Calculated properties

Calculations on the reaction HfCp(NMe2)3 → Hf(C5H5)(NMe2)2* + NMe2* (HfCp(NMe2)3 = (cyclopentadienyl)tris(dimethylamido)hafnium) at a full inhibitor layer of benzenethiol (bound by PhSH → C6H5S* + ½ H2; 1.9 per nm²) on Ru(0001) (clean surface) (1.57 nm² periodic slab, gas held at 10 Pa) with transition-state theory on optB88-vdW//r2SCAN+rVV10 (remark: not checked against measurements; the inhibitors move aside, over an unknown barrier; the product can fall back, so it assumes a further step that takes 1 s; with estimated vibrations) yield a log10 of the net rate per site in s⁻¹ at 150 °C, ignoring competing reactions of -20.1, a log10 of the net rate per site in s⁻¹ at 250 °C, ignoring competing reactions of -19.7 and a log10 of the net rate per site in s⁻¹ at 350 °C, ignoring competing reactions of -19.8. Calculations on the reaction C8H20NSi* + H2 → SiMe2(nBu)(NMe2) + H* at a full inhibitor layer of butyl(dimethylamino)dimethylsilane (bound by SiMe2(nBu)(NMe2) → SiC8H20N* + ½ H2; 1.3 per nm²) on Cu(111) (clean surface) (1.48 nm² periodic slab, gas held at 10 Pa) with transition-state theory on r2SCAN+rVV10 (remark: this method missed its lab check on layers' densities and losses) yield a 250 °C desorption rate constant of the gaseous product, as log10(k/s⁻¹) of 5.5 and a log10 of the reaction probability at 250 °C of -7.8. With transition-state theory on optB88-vdW//r2SCAN+rVV10, we obtain for the reaction O-[C10H23Si]* + Ru(EtCp)2 → O-Ru(EtCp)* + [C10H23Si]EtCp (Ru(EtCp)2 = bis(ethylcyclopentadienyl)ruthenium) at a full inhibitor layer of (dimethylamino)dimethyl(octyl)silane (bound by SiMe2(nOct)(NMe2) + H* → SiC10H23* + C2H7N; 2.8 per nm²) on OH-terminated amorphous SiO2 (4.1 OH nm⁻²) (1.45 nm² periodic slab, gas held at 10 Pa) (remark: not checked against measurements; a structure isn't fully relaxed; from a constrained structure, not a true saddle; one patch of a glass that a learned potential made; the slab has a lower form; with estimated vibrations) an Arrhenius activation energy of the reaction from the adsorbed state at 250 °C of 5.62 eV, a log k (base 10, k in s⁻¹) for the surface reaction from the adsorbed state at 250 °C of -43.1 and a log10 of the reaction probability at 250 °C of -48.6. Calculations on the reaction Y(MeCp)3 → C18H20Y* + H* (by C-H scission; Y(MeCp)3 = tris(methylcyclopentadienyl)yttrium) on W(110) (clean surface) (1.13 nm² surface unit cell) with RPBE//r2SCAN+rVV10 (remark: r2SCAN+rVV10 missed its lab check on barriers; crowded by its periodic images; the adsorbed molecule has a nearly broken bond) yield an activation barrier from the adsorbed state of 0.17 eV. With r2SCAN+rVV10, we obtain for the reaction InCp → In* + C5H5* (InCp = (cyclopentadienyl)indium) on OH-terminated amorphous HfO2 (6.7 OH nm⁻²) (1.19 nm² surface unit cell) (remark: one patch of a glass that a learned potential made) a Bader charge of the reacting Hf atom at the transition state of 2.67 e, a Bader charge of the reacting O atom at the transition state of -1.31 e and a Bader charge of the reacting In atom at the transition state of 0.73 e. With r2SCAN+rVV10, we obtain for the reaction N-H* + Ru(EtCp)2 → N-Ru(EtCp)* + EtCpH (Ru(EtCp)2 = bis(ethylcyclopentadienyl)ruthenium) at a full inhibitor layer of phenol (bound by phenol → C6H5O* + H*; 1.7 per nm²), less one molecule per cell, on amorphous Si3N4 with 4.3 NH2 and 4.3 NH per nm² (1.16 nm² cell) (remark: not checked against measurements; its edge-sharing tetrahedra may be unusually reactive; one patch of a glass that a learned potential made; the slab has a lower form) an E(adsorbed products) − E(separated reactants) of 0.72 eV and an energy of the separated products relative to the separated reactants of 2.16 eV. Calculations on the reaction Ru(tmm)(CO)3 → C7H5O3Ru* + H* (by C-H scission; Ru(tmm)(CO)3 = tricarbonyl(trimethylenemethane)ruthenium) at a full inhibitor layer of acetic acid (bound by AcOH → C2H3O* + O* + ½ H2; 3.9 per nm²), less one molecule per cell, on Mo(110) (clean surface) (1.54 nm² periodic slab, gas held at 10 Pa) with transition-state theory on rev-vdW-DF2//r2SCAN+rVV10 (remark: not checked against measurements; no path to this product was searched; with estimated vibrations) yield a base-10 logarithm of the reverse rate coefficient in s⁻¹ at 250 °C of 2.8. With RPBE//r2SCAN+rVV10, we obtain for the reaction C2F3O2* → CF3* + CO2 at a full inhibitor layer of CF3COOH (bound by CF3COOH → C2O2F3* + ½ H2; 5.6 per nm²) on bare TiN(100) (1.78 nm² cell) (remark: r2SCAN+rVV10 missed its lab check on layers' densities and losses; a higher saddle may lie on the way) a kinetic barrier of 3.21 eV. With transition-state theory on HSE06-D3(BJ)//r2SCAN+rVV10, we obtain for the reaction [C5H4N]H* + Ru(EtCp)2 → [C5H4N]Ru(EtCp)* + EtCpH (Ru(EtCp)2 = bis(ethylcyclopentadienyl)ruthenium) at a full inhibitor layer of pyridine (bound by pyridine → C5H4N* + H*; 2.0 per nm²), less one molecule per cell, on amorphous MoO3 with 4.1 OH per nm² (a model of molybdenum's native oxide) (1.46 nm² cell, gas at 10 Pa) (remark: not checked against measurements; a structure isn't fully relaxed; from a constrained structure, not a true saddle; one patch of a glass that a learned potential made; the separated products may be too high; with estimated vibrations) a log10 of the net rate per site in s⁻¹ at 150 °C, ignoring competing reactions of -32.3, a log10 of the net rate per site in s⁻¹ at 250 °C, ignoring competing reactions of -26.3 and a log10 of the net rate per site in s⁻¹ at 350 °C, ignoring competing reactions of -22.3. With transition-state theory on rev-vdW-DF2//r2SCAN+rVV10, we obtain for HfCl4 adsorbed on a full inhibitor layer of aniline (bound by aniline → C6H6N* + H*; 2.7 per nm²), less one molecule per cell, on unpassivated a-Al2O3 slab without adsorbates (1.11 nm² periodic slab, gas held at 10 Pa) (remark: not checked against measurements; one patch of a glass that a learned potential made; with estimated vibrations) a log10 of the equilibrium fractional coverage of the molecular (non-dissociated) precursor state at 250 °C, ignoring its reactions of -0.2. Calculations on the reaction Si-H* + MoCl5 → Si-Cl* + MoHCl4 on Si(100)-(2×1) surface with one OH and one H per dimer and all OH groups aligned on one side of the row (1.18 nm² periodic slab, gas held at 10 Pa) with transition-state theory on HSE06-D3(BJ)//r2SCAN+rVV10 (remark: r2SCAN+rVV10 missed its lab check on sticking probabilities; a lower path may exist; a lower, reacted state exists; includes a surface proton's move; with estimated vibrations) yield a log k (base 10, k in s⁻¹) for the surface reaction from the adsorbed state at 250 °C of 2.5. With transition-state theory on r2SCAN+rVV10, we obtain for H2O adsorbed on a full inhibitor layer of (dimethylamino)trimethylsilane (bound by SiMe3(NMe2) + H* → SiC3H9* + C2H7N; 2.8 per nm²) on OH-covered wurtzite CoO(0001) (5.7 bridging OH/nm²) as a model for the native oxide on Co (1.40 nm² periodic slab, gas held at 10 Pa) (remark: this method missed its lab check on layers' densities and losses; includes a rearrangement of the surface) a log10 of the equilibrium fractional coverage of the molecular (non-dissociated) precursor state at 250 °C, ignoring its reactions of -7.7.